Zr2Co2Zn (P4/mbm, #127) by r2SCAN => maximum local magnetic moment 1.19 Bohr magnetons, volume magnetization μ_0M 0.00 T, Fermi-level spin polarization magnitude 0.00 %, min(E_non-FM) − E_FM -10 meV per magnetic atom
MnAsO4 (P21/c) by r2SCAN+U => maximum local magnetic moment 3.32 Bohr magnetons, volume magnetization μ_0M 0.65 T, min(E_non-FM) − E_FM 3 meV per magnetic atom